When Mn2TiGa in P4/mmm, #123 is calculated with r²SCAN (remark: metallic, and in good metals electrons carry most of the heat), the B/G ratio is 1.47, the longitudinal wave speed c_L is 5.45 km s⁻¹, the shear sound velocity is 3.26 km s⁻¹, the Debye-averaged speed of sound is 3.61 km s⁻¹, the Debye temp. is 450 K and the minimum lattice thermal conductivity κ_min is 1.2 W m-1 K-1.

We ran r²SCAN on Ca5Au2Sn in I4/mcm, #140 and found that its ρλ along the worst axis is 41.1 ×10⁻¹⁶ Ω m².